* Zr-Ir-Sn compound ZrIrSn (P-62c): r2SCAN meta-GGA d_NN(Ir–Sn) 2.71 Å, d_NN(Zr–Ir) 2.84 Å
* LaAt3 (Cmcm): r2SCAN+rVV10 d_NN(La–At) 3.29 Å
* Ta-Pd-Au compound TaPd2Au2 (C2/m): r2SCAN meta-GGA d_NN(Ta–Pd) 2.76 Å, Au–Au nearest-neighbor distance 2.80 Å
* platinum nickel germanide Pt2NiGe (Fmmm): r2SCAN meta-GGA d_NN(Ni–Ge) 2.38 Å, d_NN(Pt–Ge) 2.54 Å
* Ni-Ti-Sn compound Ni2TiSn (Cmcm): r2SCAN meta-GGA d_NN(Ni–Ti) 2.48 Å, d_NN(Ni–Sn) 2.68 Å
* SrNbGe3 (P63/mmc): r2SCAN meta-GGA Ge–Ge nearest-neighbor distance 2.57 Å, d_NN(Nb–Ge) 2.67 Å, d_NN(Sr–Ge) 3.22 Å
* Y-Pd-Sn compound YPd4Sn3 (Pm): r2SCAN meta-GGA d_NN(Pd–Sn) 2.72 Å, d_NN(Y–Pd) 2.84 Å
* yttrium iridium germanide Y5Ir2Ge (I4/mcm): r2SCAN meta-GGA d_NN(Y–Ir) 2.86 Å, d_NN(Y–Ge) 3.22 Å
* Ti-Pd-Au compound TiPdAu4 (C2/m): r2SCAN meta-GGA Au–Au nearest-neighbor distance 2.78 Å, d_NN(Ti–Pd) 2.81 Å
* Nb-Cu-Al compound NbCuAl2 (P4/mmm): r2SCAN meta-GGA d_NN(Cu–Al) 2.73 Å, d_NN(Nb–Al) 2.73 Å
* C16H11BrCl2O2 (P-1): r2SCAN+rVV10 d_NN(C–H) 1.08 Å, d_NN(C–O) 1.23 Å, C–C nearest-neighbor distance 1.35 Å, d_NN(C–Cl) 1.73 Å, d_NN(C–Br) 1.90 Å
* Ba-Pt-Au compound Ba3PtAu2 (Cmmm): r2SCAN meta-GGA d_NN(Ba–Pt) 3.31 Å, d_NN(Ba–Au) 3.38 Å
* ScNa3Sb2S6 (C2/m): r2SCAN meta-GGA d_NN(Sc–S) 2.62 Å, d_NN(Sb–S) 2.74 Å, d_NN(Na–S) 2.86 Å
* Cs3Er3US8 (R-3m): r2SCAN+rVV10 d_NN(Er–S) 2.72 Å, d_NN(U–S) 2.72 Å, d_NN(Cs–S) 3.47 Å
* ordered RbGa0.5Al0.5Se2 (Fddd): r2SCAN+rVV10 d_NN(Al–Se) 2.39 Å, d_NN(Ga–Se) 2.41 Å, d_NN(Rb–Se) 3.63 Å
* RbAcSeS (R3m): r2SCAN+rVV10 d_NN(Ac–S) 3.01 Å, d_NN(Ac–Se) 3.12 Å, d_NN(Rb–Se) 3.44 Å